At the PET-OMat-S+D3(BJ) (machine-learned potential) level, a 2D sheet of VPO3 (two layers, parallel, O over a deeper O) shows a binding energy of the two layers of 0.325 J/m².
At the PBEsol+D3 level, a sheet of InGaTe2 (two layers, turned 180°, Te over Te) shows a binding energy of the two layers of 0.191 J/m².
At the MACE-MPA-0+D3(BJ) (machine-learned potential) level, a 2D sheet of MoSe2 (two layers, turned 180°, Se over a hollow) shows a binding energy of the two layers of 0.472 J/m².
According to PBE+D3(BJ), a 2D sheet of GaS (two layers, parallel, S over Ga) has a binding energy of the two layers of 0.279 J/m².